[r2SCAN+rVV10] bare β-Ga2O3(010), top Ga atom (originally bonded to 3 O) carrying 3 Cl and 1 DME (the surface has 3 H on its O atoms; DME = 1,2-dimethoxyethane), 1.37 nm² cell (remark: a state may be metastable; the surface is metastable, as it has a lower form): net Bader charge on the Ga atom = 1.88 e, overall QTAIM (Bader) charge of the ligands = -1.80 e, Δz of the Ga atom (positive outward) = 1.89 Å, shortest bond distance from the Ga atom to the surface = 1.87 Å, remaining surface coordination of the Ga atom, ligands excluded = 2